{"compound": "β-Si3N4(0001) with 6.0 Si-H and 6.0 NH per nm²", "system": "surface N atom (bonded to 3 Si; level with the surface's top heavy atom; one of 3 alike)", "method": "r²SCAN on r²SCAN+rVV10 geometries", "Q_Bader of N (ground state) [e]": -2.32, "Bader charge of N with the core hole (hole charge included) [e]": -1.73}
{"compound": "a-SiO2 with OH coverage of 4.1 nm⁻²", "system": "N atom (in C11H24HfN3; bonded to 2 C and Hf; one of 2 alike) of reacted HfCp(NMe2)3 (turned into C11H24HfN3 (with H from the slab, on O)), adsorbate coverage of 0.69 per nm²", "method": "r²SCAN on r²SCAN+rVV10 geometries", "remark": "one small patch, and a learned potential made the glass; the surface is metastable, as it has a lower form; other products may be lower", "Q_Bader of N (ground state) [e]": -1.27, "Bader charge of N with the core hole (hole charge included) [e]": -1.20, "change in adsorbate Bader electron population from the ground state to the core-hole state (overestimates electron transfer)": 0.10}
{"compound": "wurtzite AlN", "space_group": "P63mc", "system": "interstitial H next to interstitial N, charge 0, atom: N with 1 H at 1.03 Å, 1 N at 1.46 Å and 2 Al at 1.81 to 1.87 Å, part of the defect", "method": "r2SCAN meta-GGA", "QTAIM atomic charge of N in the ground state [e]": -1.27, "Bader charge difference Δq of N (defective minus pristine crystal) [e]": 1.13}